Simulation summary

Compound	Symmetry	Case	Theory	Remark	Defect formation energy with EF halfway between the VBM and CBM [eV]
ordered In0.5Al0.5P	I-42d	Al self-interstitial, in the growth regime where the defect forms most readily	r2SCAN with HSE06 band edges	further charges may be stable	3.48